We ran LDA on r2SCAN+rVV10 geometries on zirconium substituted on the hafnium site at the 180° domain wall on (010) in ferroelectric Pca2_1 HfO2 (tetragonal pattern preserved, polar layers aligned, ε = -2% biaxial ⊥ polar axis, q = 0, site (0, 0, 0) in the non-polar parent cell, 52 Å² of wall per defect) (remark: not checked against measurements) and found that its E_bind (defect–wall, positive when attractive) is 0.041 eV and its magnitude of the defect energy difference between the two domains is 0.000 eV. When an ordered monolayer of the phosphonic acid C10H6F17O3P (R-PO(OH)2 → RPO3H* + H*, R = 1H,1H,2H,2H-perfluorodecyl, H* on a surface anion) on bare tetragonal SrTiO3(001), TiO2-ended is calculated with BEEF-vdW on rev-vdW-DF2 geometries (remark: not checked against measurements; a small difference, which magnifies errors), the reaction energy per additional molecule as coverage goes from 1.65 to 2.20 nm⁻² (negative if favourable) is -2.9 eV and the reaction energy per additional molecule as coverage goes from 2.20 to 3.30 nm⁻² (negative if favourable) is -3.7 eV.